DFT results

## Nb4Ag3 (No. 191)
DFT (r2SCAN) results
formation energy: 0.32 eV per atom

## GdFe2B2 (No. 139)
DFT-PBEsol results
lattice constant a: 3.580 Å
lattice constant c: 9.411 Å
density: 8.002 g/cm³
mean distance to the nearest neighbour: 2.173 Å
shortest distance between two atoms: 1.979 Å
experimental value: a = 3.558, c = 9.507 Å (CeAl2Ga2 type)

## MgGa2SnN4 (No. 6), neutral vacancy on the magnesium sublattice, calculated in a cell of 32 atoms
hybrid DFT (HSE06) results
calculated widest gap near the Fermi level: 0.841 eV
calculated gap between filled and empty levels: 0.841 eV
net spin moment of the cell: 2 μB
largest spin moment on one atom: 0.693 μB

## CoSb2O3Br2 (No. 2), two-dimensional crystal, number of layers: 2
r2SCAN+rVV10 results
remark: not the ground state
net magnetic moment: 0.38 μB per atom